Calculations on ordered P-for-N substitution (1 per 8 N sites) in AlN (#186) (wurtzite phase, neutral Al8N7P cell with P3m1 symmetry, sheared on the (10-10) plane in the [-12-10] direction, all other stresses relaxed to zero) with HSE06 on r2SCAN geometries (remark: not checked against measurements; earlier instabilities weren't tested) yield an ideal shear strength τ_max (estimated at the strain where the r2SCAN stress peaks) of 13.6 GPa.
Calculations on ordered As-for-Si substitution (1 per 8 Si sites) in Si (#227) (P-43m Si7As cell, zero net charge, (111)[11-2] shear deformation with all other strains free to relax) with GGA-PBEsol (remark: not checked against measurements; another distortion may set in much earlier; earlier instabilities weren't tested) yield a theoretical strength in shear τth (first local maximum of the Cauchy stress) of 5.20 GPa, an engineering shear strain at peak shear stress of 33.9 % and a solute-induced relative change in the ideal shear strength (ISS) of the host of -22.3 %.